Computed values

Calculations on the gas-phase dissociative electron attachment e⁻ + Sb(tBu)Cl2 → Sb(tBu)Cl⁻ + Cl with CCSD(T)//ωB97X-D3(BJ) (remark: not checked against measurements) yield an Eth (thermochemical, 0 K) of 1.93 eV.
With CCSD(T)//ωB97X-D3(BJ), we obtain for the gas-phase dissociative electron attachment e⁻ + Si(CH2tBu)F3 → SiF3⁻ + CH2tBu (remark: not checked against measurements) an Eth (thermochemical, 0 K) of 1.87 eV.
With ωB97M-V//ωB97X-D3(BJ), we obtain for the MoCl5⁺ + NiPr2 + 2e⁻ channel in electron ionization of gas-phase MoCl5(NiPr2) (remark: not checked against measurements; spin-contaminated) an Eth (thermochemical, 0 K) of 10.55 eV.
Calculations on the gas-phase dissociative ionization e⁻ + Sb(tBu)Cl2 → Sb(tBu)Cl + Cl⁺ + 2 e⁻ with ωB97M-V//ωB97X-D3(BJ) (remark: not checked against measurements) yield an Eth (thermochemical, 0 K) of 16.48 eV.